{"formula": "amorphous InGaZnO4", "case": "Ga atom (neighbours O at 1.83, 1.83, 1.84 and 1.89 Å; nearest metal Zn at 2.94 Å; 2.18 Å from the defect) at an O vacancy (charge +2; the missing O was bonded to 3 In and 1 Ga; nearest metals Ga at 2.2 Å, In at 2.2 Å, In at 2.3 Å, In at 2.6 Å and Ga at 3.4 Å)", "xc": "LAK ΔSCF on r²SCAN geometries", "remark": "not checked against measurements; a learned potential made the glass; without the cell's charged background, about 0.2 eV higher per unit of positive charge", "ΔE_B(Ga 2p) with respect to the pristine-film Ga average [eV]": 0.82}